Calculated properties

| Crystal | Case | Method | Remark | Lower bound on log10 S at 400 °C (S being the uptake rate on bare Si divided by that on dried SiO2) | Lower bound on log10 S at 500 °C (S being the uptake rate on bare Si divided by that on dried SiO2) | Lower bound on log10 S at 600 °C (S being the uptake rate on bare Si divided by that on dried SiO2) | Upper limit at 400 °C of the common logarithm of the rate of uptake on the bare silicon surface normalized to that on dried SiO2 | Upper limit at 500 °C of the common logarithm of the rate of uptake on the bare silicon surface normalized to that on dried SiO2 | Upper limit at 600 °C of the common logarithm of the rate of uptake on the bare silicon surface normalized to that on dried SiO2 |
|---|---|---|---|---|---|---|---|---|---|
| bare Si(100), with buckled dimers (p(2×2)) versus dried amorphous SiO2, with strained, exposed Si and 1.4 free OH per nm² | initial uptake of (tert-butyl)phosphine with no inhibitor, P_prec = 10 Pa | transition-state theory on r2SCAN+rVV10 (no better than guessing on published processes) | this method missed its lab check on sticking probabilities; first steps on ideal surfaces, not a film's selectivity; one patch of a glass that a learned potential made; the limits are for a further step that takes 1 s or no time; the slab has a lower form; this approach missed its lab check on selectivity; uptake on bare Si may be too low | 2.3 | 0.5 | -0.3 | 7.8 | 9.4 | 10.3 |